a collision-limit estimate on PBE0-D3(BJ) run on gas-phase reaction IrCp(C2H4)(CO) → IrCp(CO) + C2H4 (remark: not checked against measurements; a ground state's spin is unsure) finished: log10 of an upper bound on the high-pressure rate constant in s⁻¹ at 200 °C = -9.1, log10 of an upper bound on the high-pressure rate constant in s⁻¹ at 300 °C = -4.2, log10 of an upper bound on the high-pressure rate constant in s⁻¹ at 400 °C = -0.8
r2SCAN+rVV10 run on a-SiO2 (4.1 OH/nm²), band of the Si-O stretch of OH bonded to Si (mixed with the motion of the slab's own bonds; one mode per cell) at the reacting site before the step O-H* + SiMe3(OEt) → O-SiMe3* + EtOH, A_cell = 1.5 nm² (remark: not checked against measurements; one small patch, and a learned potential made the glass; less sure, as it couples to atoms that were held) finished: IR band intensity per simulation cell (electric field along the surface normal) = 9.3 km/mol
ωB97M-V//ωB97X-D3(BJ) run on the gas-phase dissociative electron attachment e⁻ + Ni(CO)3(CNMe) → Ni(CO)3⁻ + CNMe, CNMe: methyl isocyanide (remark: not checked against measurements; the double hybrid and the other functionals disagree) finished: thermochemical threshold Eth(0 K) = 0.21 eV
r2SCAN-D4//ωB97X-D3(BJ) run on dissociative electron attachment to gas-phase BClI2 yielding I⁻ and BClI (remark: not checked against measurements) finished: thermochemical threshold Eth(0 K) = 0.23 eV
r2SCAN+rVV10 run on OH adsorbed on hydroxylated rutile SnO2(110), with 4.7 terminal OH and 4.7 bridging OH per nm², coverage 0.78 per nm², intact (remark: at best metastable, as a reacted form is lower in r2SCAN+rVV10) finished: surface distortion energy = 0.55 eV, adsorbate strain energy (distortion/interaction analysis) = 0.00 eV, interaction energy (E_int) of the distorted fragments, adsorbate and surface = -1.08 eV, nonlocal correlation contribution to the adsorption energy (dispersion) = -0.08 eV, ZPE change on adsorption = 0.12 eV, ω_max of the adsorbate (harmonic) = 3778 cm⁻¹
optB88-vdW//rev-vdW-DF2 run on decomposition of adsorbed Co(CH2CHCH2)(CO)2 to adsorbed Co(CH2CHCH2)(CO) and adsorbed CO on Al/Co-terminated CoAl(110) (remark: this method puts whole depositions too far uphill) finished: ΔE_rxn (species adsorbed separately) = -0.19 eV
ωB97M-V without VV10//ωB97X-D3(BJ) run on gaseous Te(NH2)2, name: diamidotellurium finished: net dipole moment = 2.05 D
B3LYP-D4/C-PCM run on second intermediate in the aqueous cleavage of the Si-Si bond of Si(OH)3-SiH3 (a cluster model of silicon) by HF2⁻ with NH4⁺, 3 further explicit waters, etchant at 1 mol/L, its parts already together, associative path; at this point: with the bond broken and a new group on the center finished: r(Si–Si_leaving) = 4.144 Å, Si–F distance to the incoming group = 1.615 Å, angle between the newly formed bond and the leaving-group bond = 81 °
r2SCAN with HSE06 band edges run on tetragonal lead titanate, germanium substituting for titanium, Δμi = 0 for all elements, relative to the elemental phases (remark: not checked against measurements) finished: formation energy with the Fermi level at midgap = 5.03 eV, stable charge state q at midgap EF = 0.00 e
r²SCAN run on HZO in Pc, monoclinic, complex formed by tantalum substituting for hafnium and interstitial oxygen, polar orthorhombic phase, Hf and Zr in alternate (001) planes, charge +1, at a 3-fold site of O, C1 symmetry, atom: the defect's O, with 1 O, 2 Zr and 1 Hf as neighbours finished: highest single-atom vibrational wavenumber with all other atoms frozen = 701 cm⁻¹, middle principal Einstein frequency of the atom with the rest of the lattice held fixed = 556 cm⁻¹, ν̃_E (softest axis, all other atoms fixed) = 289 cm⁻¹
RPBE//rev-vdW-DF2 run on bond scission of adsorbed BH2F that gives BHF* and H* on tungsten (110) finished: transition-state energy relative to the adsorbed reactant = 0.01 eV, transition-state energy relative to the gas-phase reactant = -1.69 eV
harmonic transition-state theory on rev-vdW-DF2 run on Al(C2H5)Br2* → Al(C2H5)Br* + Br* on the Al-terminated Al3Ti(110) surface (remark: this method missed its lab check on barriers) finished: base-10 logarithm of the forward reaction rate constant in s⁻¹ at 200 °C = 11.5, base-10 logarithm of the forward reaction rate constant in s⁻¹ at 300 °C = 11.7, base-10 logarithm of the forward reaction rate constant in s⁻¹ at 400 °C = 11.8, log10 kb (s⁻¹ per site, unit coverages) at 300 °C = 12.2, log10 γ at 300 °C, γ = reaction probability per gas-surface collision = 0.0
CCSD(T)//ωB97X-D3(BJ) run on gas-phase electron-impact dissociative ionization Cu(OH)2 + e⁻ → OH⁺ + Cu(OH) + 2e⁻ (remark: not checked against measurements) finished: thermochemical threshold Eth(0 K) = 15.85 eV
PW6B95-D3(BJ)//ωB97X-D3(BJ) run on intermediate complex in the ligand exchange BF3 + BCl3 → BClF2 + BCl2F in the gas phase, S = 0, new bonds formed and old bonds not yet broken (remark: not checked against measurements) finished: ΔH_298 with respect to the isolated reactants = 62.0 kJ mol⁻¹
a collision-limit estimate on CCSD(T)//PBE0-D3(BJ) run on gas-phase reaction VI → V + I (remark: not checked against measurements; a ground state's spin is unsure; a large T1 diagnostic) finished: log10 of an upper bound on the high-pressure rate constant in s⁻¹ at 200 °C = -15.4, log10 of an upper bound on the high-pressure rate constant in s⁻¹ at 300 °C = -10.2, log10 of an upper bound on the high-pressure rate constant in s⁻¹ at 400 °C = -6.6
LAK on r2SCAN geometries run on amorphous InGaZnO4 with a low mass density of 5.24 g cm⁻³, In atom (with a share of the trapped electrons; neighbours O at 2.07, 2.13 and 2.21 Å; nearest metal In at 2.84 Å; 1.78 Å from the defect) at an O vacancy holding one H (charge -1; as H on metal; the missing O was bonded to 2 In and 1 Zn; nearest metals In at 1.6 Å, In at 1.8 Å, Zn at 2.2 Å, Zn at 2.6 Å and In at 3.4 Å) (remark: such values missed their lab check, which had only other elements; a learned potential made the glass; metals trap two of the electrons, and in HSE06 such forms are almost never as stable as charge +1) finished: quadrupole coupling constant C_Q of ¹¹⁵In = 205 MHz, asymmetry parameter η of the electric field gradient tensor = 0.68
B3LYP-D4/C-PCM run on Si-Si cleavage by HF2⁻(aq) in SiGe modeled as the SiH(GeH3)(SiH3)-SiH3 cluster, 3 added explicit waters, c(etchant) = 1 mol/L, along the associative path (remark: this method missed its lab check) finished: free energy rise between the two structures that determine the ωB97M-V barrier (25 °C) = 140.5 kJ mol⁻¹
transition-state theory on r2SCAN-D4//PBE0-D3(BJ) with Lindemann falloff run on gas-phase reaction NH2CH2CH2NH2 → CH2CHNH2 + NH3 (remark: the same calculation in ωB97M-V missed its lab check on main-group rates) finished: log10(k/s⁻¹) at 300 °C and 100 Pa N2 = -12.9
LDA on r2SCAN+rVV10 geometries run on Ce_Hf defect at the head-to-tail 90° (011) domain wall in Pca21 HfO2, twin operation: (a,c,b) (b↔c), charge: 0, defect coordinates (nonpolar parent cell): (0, 0, 0), wall area/defect: 74 Å² (remark: not checked against measurements; the wall slides freely from some places) finished: E_bind (defect–wall, positive when attractive) = 0.118 eV
HSE06 on r2SCAN+rVV10 geometries run on nonpolar Pbcn phase of HfO2 with 6.25% of the cations replaced by Gd, 3.12% by Ti and 1.56% of the O atoms removed for charge neutrality, zero pressure, one Hf29Gd2TiO63 SQS (remark: not checked against measurements) finished: total energy difference with respect to the polar Pca2_1 polymorph = 22.2 meV per formula unit
r2SCAN on r2SCAN+rVV10 geometries run on bare Cu(111) surface, O atom (in ClMoO2; bonded to Mo, and to Cu of the surface; one of 2 alike) of the adsorbed product of the step MoO2Cl2 → MoO2Cl* + Cl*, adsorbed at an areal density of 1.14/nm² (remark: the product may have lower forms) finished: O Bader charge (ground state) = -0.88 e, Bader charge of O with the core hole (hole charge included) = -0.65 e, adsorbate's uptake of Bader electrons in response to core ionisation (overstates the charge transfer) = 0.89
a mean-field microkinetic model on RPBE//rev-vdW-DF2 (worse than guessing on published processes) run on thermal ALD of Ni2Si on Ni-terminated δ-Ni2Si(100) (axes b < a < c) from NiCp(NO), then SiH2I2, doses: 10 Pa for 2 s then 100 Pa for 10 s, with 5 s purges (remark: this model missed its lab check; the precursor already loosens a ligand as it lands; the model has no sink for the precursor's carbon, so any that stays limits growth; some by-products' volatility is assumed; saturation is unsure, as dense layers rebuild the surface; no growth of Ni2Si, with solid C favoured; that may be false, as this functional puts deposition too far uphill; not yet steady; a gap in growth may be false, as a full layer can jam in the model) finished: net per-cycle Ni growth at 400 °C = 0.030 atoms/nm², net per-cycle Si growth at 400 °C = 0.061 atoms/nm²
rev-vdW-DF2 run on single Pt atom on free-standing monolayer 1H-TaS2 with one S of the top layer substituted by O, relaxed adsorption geometry, approach from above finished: net Bader charge of Pt = -0.28 e, Pt magnetic moment (Hirshfeld) = 0.00 Bohr magnetons, total magnetic moment = 0 Bohr magnetons, shortest Pt–S distance d_min = 2.22 Å, shortest Pt–Ta distance d_min = 2.52 Å
HSE06 on r2SCAN+rVV10 geometries run on wurtzite-type Al0.75Sc0.25N substituted with zinc on 12.5% of the cation sites and compensating nitrogen vacancies on 4.17% of the nitrogen sites, unstressed, one Al30Sc12Zn6N46 SQS, uniform polarity inversion across the flat-layer hexagonal state finished: calculated E_gap (at the transition state) = 1.18 eV
HISS + transition-state theory with r2SCAN prefactors run on interstitial H in a non-crystalline In-Ga-Zn mixed oxide (In:Ga:Zn = 2:1:1 by moles of metal), 171-atom cell, configuration 4 (remark: a learned potential made the glass; the activation energy is too high, to judge by measurements) finished: Arrhenius Ea of defect diffusivity D, charge +1, 100–400 °C = 1.12 eV, log10 of the frequency factor D0 for diffusion in cm²/s, charge +1, 100–400 °C = -2.6
HSE06 (relaxed in HSE06) run on interstitial H in a non-crystalline In-Ga-Zn mixed oxide (In:Ga:Zn = 2:3:1 by moles of metal) (remark: a learned potential made the glass; not checked against measurements; some of its traps are shallow in r2SCAN, and may ionise in a larger cell) finished: standard deviation across sites of the energy of a hydroxyl next to two trapped electrons relative to the hydride in charge state -1 = 0.39 eV
optB88-vdW//rev-vdW-DF2 run on IrSi(011) surface reaction cyclo[C(CHCH2)CHCHCHCH]* → cyclo[C(CHCH2)CCHCHCH]* + H* (silicon termination, unit cell with b < a < c) (remark: not checked against measurements) finished: ΔE_rxn (species adsorbed separately) = 0.18 eV
transition-state theory with Eckart tunneling on ωB97M-V//ωB97X-D3(BJ) run on homogeneous gas-phase protolytic reaction between Ir(CH2CHCH2)(CO)3 and HI producing IrI(CO)3 and CH3CHCH2 (remark: this method missed its lab check on rates; part of the path wasn't followed, so the barrier may be higher) finished: log₁₀ of the rate coefficient in cm³ molecule⁻¹ s⁻¹ at 100 °C in the high-pressure limit = -18.6, log₁₀ of the rate coefficient in cm³ molecule⁻¹ s⁻¹ at 200 °C in the high-pressure limit = -17.5, log₁₀ of the rate coefficient in cm³ molecule⁻¹ s⁻¹ at 300 °C in the high-pressure limit = -16.8, log₁₀ of the rate coefficient in cm³ molecule⁻¹ s⁻¹ at 400 °C in the high-pressure limit = -16.3
r2SCAN+rVV10//rev-vdW-DF2 run on reaction AlCpI* → AlI* + (Cp)* on Al/Sc-terminated Al3Sc(111) (remark: this method puts whole depositions too far uphill) finished: ΔE_rxn (species adsorbed separately) = -0.60 eV
HSE06+rVV10 on r2SCAN+rVV10 geometries run on one Mo atom on free-standing monolayer 1H-MoS2 with a vacancy of one Mo and all its six S neighbours (remark: not checked against measurements; the empty opening is metastable; leaving the opening costs more) finished: energy barrier for passing through the monolayer from the landing site = 0.31 eV
HSE run on 2H-aluminum nitride, complex formed by gallium substituting for aluminum and oxygen substituting for nitrogen, global-minimum configuration found for each charge state (remark: not checked against measurements) finished: relaxation volume in charge state +1 with the Fermi level at the valence band maximum = 1.3 Å³, relaxation volume in charge state +1 with the Fermi level at the conduction band minimum = 8.3 Å³, dE_f/dε_∥ ((001) biaxial strain, tension positive, charge state +1, EF = E_VBM) = 79 meV/%, rate of change of the formation energy with uniaxial-stress tensile strain along [100], q = +1, Fermi energy at the valence band edge, lowest value over orientations = 26 meV/%, max ∂E_form/∂ε for [100] uniaxial stress, tension positive, maximum taken over orientations, charge state q = +1, εF = VBM = 31 meV/%
ωB97M-V//ωB97X-D3(BJ) run on the gas-phase ligand exchange Cu(iPr-amd) + AlCl3 → CuCl + Al(iPr-amd)Cl2, iPr-amd: N,N'-diisopropylacetamidinate (remark: not checked against measurements) finished: H(products) − H(reactants) at 298 K = -149.7 kJ mol⁻¹, reaction Gibbs energy ΔrG at 100 °C and 1 bar = -142.0 kJ mol⁻¹, reaction Gibbs energy ΔrG at 200 °C and 1 bar = -139.3 kJ mol⁻¹, reaction Gibbs energy ΔrG at 300 °C and 1 bar = -136.5 kJ mol⁻¹, reaction Gibbs energy ΔrG at 400 °C and 1 bar = -133.6 kJ mol⁻¹